LaNiCu2 in R3m, (11-20) face, 4.1 Å slab by r2SCAN -> DOS within ~0.2 eV of E_F 0.563 states/eV per atom
VPd2Ag in P4/mmm, (110) face, 3.9 Å slab by r2SCAN -> DOS within ~0.2 eV of E_F 0.734 states/eV per atom, spin polarization P close to the Fermi level 42.55 %, largest on-site spin moment 2.107 μ_B
PtTe in P42/mmc, (101) face, 13.6 Å slab by HSE06 -> calculated direct band gap 1.026 eV
YMnVSi2 in I-4m2, neutral vanadium vacancy (Vac_V), 25-atom cell, chemical potentials of the pure elements by r2SCAN+rVV10 (remark: doubtful) -> E_form 1.65 eV